* BiSbSe2Te, nanosheet, bilayer, 180° twist, Se on top of Sb: revPBE+D3(BJ) electron affinity 4.47 eV
* NiPtFe2 [P4/mmm], (1,1) superlattice: RPBE (remark: doubtful: it includes the strain energy of another functional's geometry) formation energy -0.13 eV/atom
* Sb2Se2Te, nanosheet, 2L, parallel, top-layer Se over bottom-layer Te: PBE+D3(BJ) lattice constant a 4.078 Å, mean distance to the nearest neighbour 2.904 Å, height between the outermost atoms 17.58 Å, spacing of the two layers' centres 10.59 Å
* TaNbAsP [Pmm2], (4,4) superlattice: SevenNet-0 (machine-learned potential) volume 17.0 Å³/atom
* wolframite-type scandium orthotantalate: MACE-MPA-0 (machine-learned potential) formation energy -3.37 eV/atom
* tungsten sulfide selenide (WSeS) [P-6m2], (4,4) superlattice: optB88-vdW volume 19.9 Å³/atom
* GeBi2SeTe3, nanosheet: rev-vdW-DF2 lattice constant a 4.252 Å, mean distance to the nearest neighbour 2.996 Å, height between the outermost atoms 11.04 Å
* MgCdSeS [I2_12_12_1], (1,1) superlattice: PBEsol density 4.064 g/cm³, mean distance to the nearest neighbour 2.503 Å, lattice constant a 5.862 Å, lattice constant b 5.867 Å, lattice constant c 11.77 Å, mean distance from Se to its 4 nearest neighbours 2.588 Å
* CdHgSeTe [Pmm2]: Stillinger-Weber (force field) volume 30.8 Å³/atom
* ThAg2 [P6/mmm]: PBEsol elastic constant C33 124.0 GPa, elastic constant C44 35.07 GPa, Poisson's ratio (Hill average) 0.317, longitudinal speed of sound in a polycrystal 3.677 km/s, transverse speed of sound in a polycrystal 1.903 km/s, elastic Debye temperature 226.4 K
* TaMoSe4 [P-6m2]: rev-vdW-DF2 density of states within about 0.4 eV of the Fermi level 0.362 states/eV per atom
* SbAsFeGaO6 [R3], (1,1) superlattice: PBE (remark: not the ground state) magnetic moment 0.50 μB/atom
* BaSrO4 [Pmmn], (2,2) superlattice: PBEsol formation energy -1.97 eV/atom
* ScSbSeTe2, nanosheet, double layer, 180° relative rotation, Se over a deeper Te site: PET-OMAD-S+D3(BJ) (machine-learned potential) binding energy of the two layers 0.668 J/m²
* CsCl-type muriate of potash: PBE lattice constant a 3.818 Å, density 2.224 g/cm³, mean distance to the nearest neighbour 3.306 Å, mean distance from K to its 8 nearest neighbours 3.306 Å [observed: KCl (sylvite, Fm-3m): density = 2 g/cm³]
* CaIn2 [Fd-3m]: PBEsol formation energy -0.40 eV/atom
* AgPt [Pmmm], (3,3) superlattice: PBEsol mean distance from Ag to its 12 nearest neighbours 2.824 Å
* TiTaMo2 [C2/m]: MACE-MPA-0 (machine-learned potential) volume 16.4 Å³/atom
* ZrSnS2SeTe [P3m1], (2,2) superlattice: PBE+D3(BJ) density 5.329 g/cm³, mean distance to the nearest neighbour 2.658 Å, lattice constant a 3.761 Å, lattice constant c 24.45 Å, mean distance from Sn to its 6 nearest neighbours 2.713 Å, mean distance from Zr to its 6 nearest neighbours 2.682 Å
* boron monophosphide (BP), nanosheet, parallel-stacked bilayer with B in the hollow position: revTPSS (remark: doubtful) electron affinity 4.19 eV
* SiGeN2O [Cm], (2,2) superlattice: PBE computed band gap 3.19 eV
* indium(II) selenide (InSe), nanosheet: PBE+D3(BJ) formation energy -0.41 eV/atom
* AgAu [P4/nmm], (2,2) superlattice: EAM (force field) volume 17.0 Å³/atom
* VCoCuAl [P4mm]: PET-OMat-S (machine-learned potential) shear modulus (Hill average) 65.19 GPa, Young's modulus (Hill average) 171.3 GPa, elastic constant C11 205.5 GPa, elastic constant C12 107.8 GPa, elastic constant C13 142.7 GPa, elastic constant C33 187.2 GPa
* tantalum(IV) selenide (TaSe2), nanosheet: LDA (remark: doubtful: it includes the strain energy of another functional's geometry) formation energy -0.76 eV/atom
* bismuth oxytelluride (Bi2O2Te) [I4/mmm]: PBE formation energy -0.90 eV/atom
* PbI2, sheet, two layers, turned 180°, I over a deeper I: PBE+D3(BJ) computed smallest direct gap 2.482 eV
* Ag3Au3Sn2 [P-6m2]: r2SCAN formation energy -0.01 eV/atom
* stannic sulfide (SnS2), nanosheet: HSEsol computed band gap 2.34 eV
* BiSbSe3, sheet, two layers, turned 180°, Se over Se: PET-OMat-S+D3(BJ) (machine-learned potential) binding energy of the two layers 0.184 J/m²
* TiPtGe2 [Pmn2_1]: PBEsol formation energy -0.54 eV/atom
* TiSnO4 [Cmmm], 1 + 1 superlattice: rigid-ion Morse (force field) shear modulus (Hill average) 124.4 GPa, Young's modulus (Hill average) 314.4 GPa, Poisson's ratio (Hill average) 0.264, longitudinal speed of sound in a polycrystal 8.246 km/s, transverse speed of sound in a polycrystal 4.673 km/s, elastic Debye temperature 691.4 K